Simulation summary

Crystal & Case & Method & Remark & Result \\
\hline
a free-standing (111) film of 5 cation layers cut from cubic (Fm-3m) ZrO2 & at -1.5% biaxial strain, bare, held to its symmetry & r2SCAN+rVV10 & not checked against measurements; keeps its phase only while its symmetry is held & out-of-plane distance between metal-ion layers 1 and 2, numbered from each free surface and averaged over the two 2.943 angstrom; out-of-plane distance between metal-ion layers 2 and 3, numbered from each free surface and averaged over the two 2.997 angstrom \\
O-deficient, Co-doped monoclinic ZrO2 (P21/c), 9.38% of cation sites holding Co and 4.69% of O sites empty for charge neutrality & relaxed lattice parameters and positions (zero stress), one Zr29Co3O61 SQS, no configurational averaging & r2SCAN+rVV10 & - & average QTAIM atomic charge of Co 1.37 e; average QTAIM atomic charge of Zr 2.67 e; average QTAIM atomic charge of O -1.34 e \\